Computed values

Compound  Symmetry  Case  Theory  Calculated E_gap [eV]  lab value
monoclinic Ga2S3  Cc  +3.38% shear strain between [001] and [010]  HSE06 hybrid DFT  2.97  unstrained Ga2S3 (Cc): band gap 3.2 eV
SiO2  P6322  -  PBEsol0  8.10  SiO2 (quartz, P3121): band gap 9.0 eV (approximate)